Calculated properties

## Ta$_3$Te [#12], (001)-oriented surface
RPBE results
E$_{ads}$(O) from RPBE: -0.91 eV